Computed values

nickeline (nickel monoarsenide) in P6_3/mmc, no. 194, under 15 GPa pressure / GGA-PBEsol / ρ_0λ within the basal plane: 8.224 10⁻¹⁶ Ω m² / ρ × λ parallel to the c axis: 7.597 10⁻¹⁶ Ω m²
beta-elemental tin / GGA-PBE / ρ_0λ within the basal plane: 8.224 10⁻¹⁶ Ω m² / ρ × λ parallel to the c axis: 9.709 10⁻¹⁶ Ω m²
hexagonal close-packed yttrium, +0.5% isotropic strain within the (0001) plane / GGA-PBEsol / ρ_0λ within the basal plane: 14.48 10⁻¹⁶ Ω m² / ρ × λ parallel to the c axis: 6.282 10⁻¹⁶ Ω m² / strain-induced change in total energy: 0.404 meV per atom / direction-averaged in-plane stress σ_ip (positive for tension): 0.420 GPa
Cu in Fm-3m, +1.6% biaxial strain in the (001) plane, other dimensions held / RPBE / ρ_0λ within the basal plane: 7.053 10⁻¹⁶ Ω m² / ρ × λ parallel to the c axis: 7.110 10⁻¹⁶ Ω m² / strain-induced change in total energy: 5.234 meV per atom / direction-averaged in-plane stress σ_ip (positive for tension): 4.126 GPa
4H-Ag in P63/mmc, -4.5% biaxial strain in the (0001) plane, other dimensions held / GGA-PBEsol / ρ_0λ within the basal plane: 7.770 10⁻¹⁶ Ω m² / ρ × λ parallel to the c axis: 8.534 10⁻¹⁶ Ω m² / direction-averaged in-plane stress σ_ip (positive for tension): -18.35 GPa
Y2C in R-3m, -3% biaxial strain in the (0001) plane / r²SCAN / ρ_0λ within the basal plane: 14.83 10⁻¹⁶ Ω m² / ρ × λ parallel to the c axis: 36.88 10⁻¹⁶ Ω m² / strain-induced change in total energy: 25.63 meV per atom / direction-averaged in-plane stress σ_ip (positive for tension): -6.278 GPa
cubic platinum in Fm-3m, no. 225, +2.4% isotropic strain within the (001) plane / DFT-LDA / ρ_0λ within the basal plane: 3.547 10⁻¹⁶ Ω m² / ρ × λ parallel to the c axis: 3.420 10⁻¹⁶ Ω m² / strain-induced change in total energy: 12.56 meV per atom / direction-averaged in-plane stress σ_ip (positive for tension): 5.071 GPa
RhCuIn2 in P4/mmm / r²SCAN / ρ_0λ within the basal plane: 13.20 10⁻¹⁶ Ω m² / ρ × λ parallel to the c axis: 9.025 10⁻¹⁶ Ω m²